Simulation summary

## MgScAlO4 [Imma]
HSE06 results
formation energy from the elements: -3.2 eV per atom

## cubic IrSbTe [No. 198]
r²SCAN results
formation energy from the elements: -0.5 eV per atom

## CaCo2F6 [P-31m]
r2SCAN+U results
formation energy from the elements: -3.0 eV per atom

## cubic Ir$_6$Hf$_2$B [No. 225]
r²SCAN results
formation energy from the elements: -0.9 eV per atom